Q: What does rev-vdW-DF2 give for the reaction Ru(CH2CHCHCH2)(PhEt)* → Ru(CH2CHCHCH)(PhEt)* + H* on Ru(0001) precovered with 7.5 NH per nm² (1.59 nm² cell, PhEt: ethylbenzene)?
A: The C-H distance in the transition state (breaking bond) is 1.53 Å, the magnitude of the transition state's imaginary frequency (rigid slab) is 916 cm-1, the net Bader charge on the adsorbate in the transition state is -0.49 e and the zero-point correction to the forward barrier is -0.19 eV.

Q: What does PBE0-D3(BJ)/SMD//B3LYP-D4 give for the aqueous cleavage of the Si-O bond of SiF2-O in the ring SiF2O(SiH2O)3 (a cluster model of SiO2) by acid hydrolysis with H3O⁺ (3 further explicit waters, etchant at 1 mol/L, associative path) (remark: this method missed its lab check; the change with temperature is unreliable; probably too high, as the hydronium must stay beside the bond)?
A: The log10 of the Eyring rate per bond in s⁻¹ (80 °C, 1 mol/L of etchant) is -0.9 and the log10 of the Eyring rate per bond in s⁻¹ (160 °C, 1 mol/L of etchant) is -0.5.

Task: estimate the r2SCAN with HSE06 band edges + a hydrogenic model with r2SCAN's band mass result for H substituting for O (HO) in monoclinic WO3 (P2_1/c, No. 14) (on the 4e site with 2 W neighbours at a mean 1.91 Å) (remark: a lower state may be missing; the host's gap is unsure; this method missed its lab check).
Answer: transition level above valence band (+1/0) 3.09 eV and transition level below conduction band (+1/0) 0.01 eV

Q: What does HSE06 give for Zn migration by the interstitial mechanism in diamond cubic Si (Fd-3m) (path: the lowest for long-range travel, charge +2) (remark: the same calculation in r2SCAN missed its lab check)?
A: The migration volume (positive if pressure raises the barrier) is 3.6 Å³, the slope of the migration barrier with tensile biaxial strain in the (001) plane is -28 meV/%, the slope of the migration barrier with tensile strain under uniaxial stress along [110] (minimum over orientations) is -22 meV/% and the slope of the migration barrier with tensile strain under uniaxial stress along [110] (maximum over orientations) is -5 meV/%.

Q: What does rev-vdW-DF2 give for the band of the Si-N stretch of NH2 bonded to Si (mixed with the motion of the slab's own bonds; one mode per cell) at the reacting site before the step N-H* + Si(nPr)Cl3 → N-Si(nPr)Cl2* + HCl on β-Si3N4(0001) surface terminated with 6.0 NH2 and 6.0 NH per nm² (1.5 nm² cell) (remark: such values missed their lab check in r2SCAN+rVV10)?
A: The harmonic wavenumber is 815 cm-1.

Q: What does RPBE//rev-vdW-DF2 give for Al(N(CH3)2)2F adsorbed on the Al/Rh-terminated RhAl(110) surface (remark: the same calculation in rev-vdW-DF2 missed its lab check on binding energies)?
A: The harmonic free energy of adsorption at 10 Pa (200 °C) is 0.36 eV, the harmonic free energy of adsorption at 10 Pa (300 °C) is 0.68 eV and the harmonic free energy of adsorption at 10 Pa (400 °C) is 0.99 eV.

Task: estimate the ωB97X-D3(BJ) result for the reactant complex of the gas-phase ligand exchange Si(CH3)3(N(CH3)2) + BH3 → SiH(CH3)2(N(CH3)2) + BH2CH3 (singlet).
Answer: Si-C distance (bond that the reaction breaks) 1.86 Å, Si-C Mayer bond order (bond that the reaction breaks) 1.20, B-H distance (bond that the reaction breaks) 1.22 Å, B-H Mayer bond order (bond that the reaction breaks) 0.94, Si-H distance (bond that the reaction forms) 2.87 Å and Si-H Mayer bond order (bond that the reaction forms) 0.00

Task: estimate the PBEsol ΔSCF on r2SCAN+rVV10 geometries result for a C atom (bonded to 3 H and C) of intact adsorbed BuSH on bare Cu(111) (coverage 1.14 per nm²) (remark: not checked against measurements; the hole is probably overscreened in this small cell).
Answer: core-level C 1s binding-energy shift (relative to C bonded to 3 H and C in gaseous BuSH, after adding the adsorbate-free surface's work function) -1.02 eV

Task: estimate the transition-state theory on ωB97M-V//r2SCAN+rVV10 result for the reaction O-H* + WF6 → O-WF5* + HF at a full inhibitor layer of (dimethylamino)trimethylsilane (bound by SiMe3(NMe2) + H* → SiC3H9* + C2H7N; 2.8 per nm²) on amorphous SiO2 with 4.1 OH per nm² (1.45 nm² cell, gas at 10 Pa) (remark: not checked against measurements; one patch of a glass that a learned potential made; the slab has a lower form; with estimated vibrations).
Answer: log10 of the rate constant of the reaction from the adsorbed state in s⁻¹ (400 °C) -2.7

Task: estimate the r2SCAN+rVV10 result for ZrO2:(In,Nb) in the polar Pca2₁ phase, on 12.5% and 12.5% of cation sites respectively (stress-free, one quasi-random Zr24In4Nb4O64 cell, uniform polarization reversal with the polar and spacer layers swapping roles).
Answer: mean travel of the anions relative to the cations 0.568 Å and effective charge of an anion over its travel -1.97 e

Q: What does HSE06 give for ZrO2:Si,Sn (6.25 and 6.25 cat%, respectively) in the monoclinic P21/c phase (stress-free, one quasi-random Zr28Si2Sn2O64 cell) (remark: a more distorted form of the stress-free monoclinic phase is lower)?
A: The mean static permittivity (at fixed strain) is 18.7, the lowest principal static permittivity (at fixed strain) is 15.8, the middle principal static permittivity (at fixed strain) is 18.9 and the highest principal static permittivity (at fixed strain) is 21.5.

Q: What does r2SCAN-D4//ωB97X-D3(BJ) give for the gas-phase dissociative ionization e⁻ + n-C3F7 → CF3CF2CF + F⁺ + 2 e⁻ (parent molecule: heptafluoropropyl radical) (remark: not checked against measurements)?
A: The thermochemical threshold energy at 0 K is 22.68 eV.

Q: What does rev-vdW-DF2 give for the conversion of cyclo[C(CH)CCHCHCH]* to cyclo[C(CH)CCCHCH]* + H* over IrSi(011) (Si-terminated, axes chosen so that b < a < c)?
A: The C-H distance in the transition state (breaking bond) is 1.63 Å, the magnitude of the transition state's imaginary frequency (rigid slab) is 1095 cm-1, the net Bader charge on the adsorbate in the transition state is -1.41 e and the zero-point correction to the forward barrier is -0.20 eV.

Task: estimate the scalar-relativistic r2SCAN result for the potassium–technetium neutral-atom pair in isolation (lowest electronic state found, relative to the separate atoms) (remark: not checked against measurements).
Answer: interaction energy (0.25 Å apart) 8685.3 eV, interaction energy (0.3 Å apart) 5759.6 eV, interaction energy (0.35 Å apart) 3984.3 eV, interaction energy (0.4 Å apart) 2759.5 eV, interaction energy (0.45 Å apart) 1976.6 eV and interaction energy (0.5 Å apart) 1457.9 eV

Q: What does HSE06 on r2SCAN geometries give for an In atom (neighbours O at 2.07, 2.08, 2.15, 2.17 and 2.18 Å; nearest metal In at 3.19 Å; 4.97 Å from the defect) at an O vacancy (charge +1; the missing O was bonded to 2 In, 1 Ga and 1 Zn; nearest metals In at 2.1 Å, In at 2.2 Å, Ga at 2.4 Å, Zn at 2.5 Å and In at 3.2 Å) in amorphous InGaZnO4 (remark: not checked against measurements; a learned potential made the glass; this method's Ga and In couplings were 30 to 70% too small in two measured radicals; the isotropic part lacks core polarization; this form is never the stable one in HSE06)?
A: The isotropic ¹¹⁵In hyperfine coupling is 43.1 MHz, the principal ¹¹⁵In hyperfine value (smallest in size) is 41.3 MHz, the principal ¹¹⁵In hyperfine value (middle in size) is 42.1 MHz and the principal ¹¹⁵In hyperfine value (largest in size) is 46.0 MHz.

Q: What does r2SCAN+rVV10 give for an In atom (bonded to 6 N) of gaseous tris(N,N'-diisopropylformamidinato)indium (In(iPr-fmd)3) (isolated molecule)?
A: The shortest bond length In-N is 2.25 Å and the longest bond length In-N is 2.27 Å.